Calculated properties

Within r2SCAN+rVV10, the reaction Ru(chd)(CO)3 → RuC9H8O3* (in which its Ru-C bond parts; Ru(chd)(CO)3 = tricarbonyl(1,3-cyclohexadiene)ruthenium) on Pt(111) (clean surface) (supercell area of 1.07 nm²) (remark: its electronic state is in doubt; the saddle may be that of another motion) is found to have a Ru-C distance at the transition state (a bond that the reaction breaks) of 2.30 Å and a lower bound on the transition state's imaginary frequency of 38 cm-1. Within rev-vdW-DF2 on r2SCAN+rVV10 geometries, lone V atom on a substrate-free h-BN monolayer having a single vacancy at an B site (remark: the same calculation in r2SCAN+rVV10 missed its lab check) is found to have a binding energy (at its deepest site, against the free atom, positive if bound) of 10.75 eV, an energy relative to the free atom (at the transition state for passing through) of -9.56 eV, an energy relative to an adatom on the pristine sheet (at its deepest site) of -9.98 eV and an energy relative to an adatom on the pristine sheet (at the transition state for passing through) of -8.79 eV. Within one-shot HSE06 on r2SCAN+rVV10 orbitals and geometries, a freestanding (100)-oriented antipolar Pbca HfO2 thin film with a thickness of 6 cation layers (2 adsorbed H2O per face per 26 Å² surface unit cell, indices based on a 10.0 × 5.2 × 5.0 Å unit cell) (remark: not checked against measurements) is found to have an energy relative to the bulk monoclinic (P21/c) phase and free H2O at 0 K of 48.6 meV per cation and an energy of the crystal that it was cut from relative to the bulk monoclinic (P21/c) phase of 56.9 meV per cation. The reaction BuSH → SBu* + H* (by S-H scission, on the surface's metal atoms; BuSH = butanethiol) on Ru(0001)-(2×2)-O (0.25 ML, hcp sites) (1.01 nm² supercell, gas pressure 10 Pa) was studied in transition-state theory on optB88-vdW//r2SCAN+rVV10 (remark: r2SCAN+rVV10 missed its lab check on sticking probabilities; with estimated vibrations), where its Arrhenius activation energy of the reaction from the adsorbed state (250 °C) equals 0.50 eV, its log10 of the rate constant of the reaction from the adsorbed state in s⁻¹ (250 °C) equals 8.3, its log10 of the reverse rate constant in s⁻¹ (250 °C) equals 3.8 and its log10 of the reaction probability per collision (250 °C) equals 0.0. the gas-phase dissociative ionization e⁻ + ScMe3 → ScMe2 + CH3⁺ + 2 e⁻ was studied in r2SCAN-D4//ωB97X-D3(BJ) (remark: not checked against measurements), where its thermochemical threshold energy at 0 K equals 12.83 eV. an interstitial O atom beneath the tetragonal WSi2(112) surface with Si termination (O adlayer at 4.8 at./nm² (4 at./cell), most weakly held atom buried at its energetically preferred site 2.15–4.3 Å down, rest of the layer still on the surface) was studied in r2SCAN+rVV10 on rescaled rev-vdW-DF2 geometries (remark: the same calculation in rev-vdW-DF2 missed its lab check on pure metals), where its energy relative to O on the surface equals 4.54 eV. Within r²SCAN, an O atom (bonded to 3 In and 1 Zn at 2.06 to 2.30 Å) (the higher in coupling of 2 such) in amorphous InGaZnO4 (cooled at 270 K/ps) (defect-free, quenched sample 4) (remark: such values missed their lab check; a learned potential made the glass) is found to have a quadrupole coupling C_Q of ¹⁷O of 1.90 MHz and a field-gradient asymmetry η of 0.82. interstitial molecular N2 in amorphous indium zinc oxide (In:Zn = 1:1) (at a site beside a void where it rests at charge 0 as an N2 molecule, with N bonded to Zn at 2.37 Å, and N bonded to Zn at 2.17 Å, Zn at 2.36 Å, Fermi level at the conduction band minimum, against N2 gas) was studied in r²SCAN (remark: a learned potential made the glass; not checked against measurements; without dispersion; one site in one model), where its formation energy (charge 0) equals 2.12 eV. Within ωB97M-V//ωB97X-D3(BJ), the gas-phase dissociation GeOBr2 → GeOBr + Br (remark: not checked against measurements) is found to have a bond dissociation energy at 0 K of 2.60 eV. a coherent epitaxial Ti film on Rh(110) (3-monolayer film) was studied in r2SCAN+rVV10 (remark: the slab's magnetism may be an artefact), where its work function equals 3.40 eV, its shortest distance from the first layer to substrate Rh equals 2.61 Å, its Bader charge per atom of the first layer equals 1.05 e, its magnitude of the top layer's Hirshfeld spin moment per atom equals 0.55 μB and its top layer's d-band centre relative to the Fermi level equals 1.24 eV. H2O adsorbed on a full inhibitor layer of methanesulfonic acid (bound by MeSO3H + OH* → CH3SO3* + H2O; 3.4 per nm²) on a-SiO2 with an OH site density of 4.1 sites/nm² (supercell area of 1.45 nm²) was studied in r2SCAN+rVV10 (remark: one patch of a glass that a learned potential made; the slab has a lower form), where its change in the cell's dipole moment on adsorption (positive if its positive end points outward) equals -0.04 e Å, its zero-point correction to the adsorption energy equals 0.09 eV and its harmonic entropy of adsorption (250 °C, 1 bar) equals -130 J/(mol K). Within LAK, O_i in a stack of amorphous SiO2 between W(110) electrodes at 1.8 excess O per square nanometre (distance 8.6 Å to the electrode's outermost atomic plane, interface 2, in the a-SiO2 layer, 8.8×10¹³ cm⁻²) (remark: one site in one model; a lone defect's would differ; only one void was searched; not checked against measurements) is found to have a formation energy at the electrode's Fermi level (against O2 molecules) of 0.66 eV. RuO4 adsorbed on a full inhibitor layer of butanethiol (bound by BuSH → C4H9S* + ½ H2; 6.1 per nm²), less one molecule per cell, on Cu(111) (clean surface) (supercell area of 1.48 nm²) was studied in r2SCAN+rVV10, where its shortest distance from the molecule's O to the surface's Cu equals 1.92 Å, its height of the precursor's Ru above the undisturbed layer's top heavy atom equals -4.3 Å and its net Bader charge of the adsorbed molecule equals -1.47 e. A vacant O site (VO) in monoclinic zirconium(IV) oxide (space group P2_1/c, No. 14) (charge +1, spin 1/2, on the O site with 3 Zr at a mean 2.09 Å, about C1 symmetry, nucleus: Zr with 6 O at 2.04 to 2.26 Å, 3.47 Å from the atom with the most spin) was studied in HSE (remark: not checked against measurements), where its quadrupole coupling eQVzz/h of ⁹¹Zr equals -44.2 MHz and its field-gradient asymmetry η equals 0.77. Within RPBE//r2SCAN+rVV10, the removal of one surface atom as SiBr(g) on Si0.5Ge0.5(100)-(2×1), one H per dimer atom, with 4.9 H per nm² then replaced by Br (cell area 1.23 nm²) (remark: not checked against measurements; an upper bound; one random arrangement of the alloy) is found to have a removal energy (at the easiest site found, with any ligands taken from the surface) of 4.28 eV. Within scalar-relativistic PBE0, a single gas-phase pair of neutral Xe and Os atoms (lowest electronic state found, relative to the separated-atom limit) (remark: not checked against measurements) is found to have an interaction energy (0.9 Å apart) of 515.8 eV, an interaction energy (1 Å apart) of 328.8 eV and an interaction energy (1.1 Å apart) of 212.7 eV.